Within r2SCAN+D3(BJ), InGaAl2Se6 (P1) (remark: doubtful: it includes the strain energy of another functional's geometry) is found to have an energy of mixing from GaAlSe3 and InAlSe3 in the Cc structure of 2.351 meV/atom.